Compound; Symmetry; Theory; Shortest Rh–Ge distance [Å]; Shortest Rh–Ga distance [Å]; Shortest Sc–Rh distance [Å]
Sc2Rh2Ga3Ge; Cm; r²SCAN; 2.51; 2.53; 2.77